First-principles data

## unfunctionalized (0001) face of hexagonal La2O3, Xe atom (bonded to La of the surface) of reacted XeF2 (split into Xe (on La) and 2 × F (on La)), adsorbed at a surface density of 0.83 × 10¹⁴ per cm²
r2SCAN ΔSCF on r2SCAN+rVV10 geometries results
remark: not checked against measurements; other products may be lower
initial-state contribution to the xenon 3d5/2 chemical shift from xenon with 2 bonded fluorine neighbours in XeF2 vapour: -2.49 eV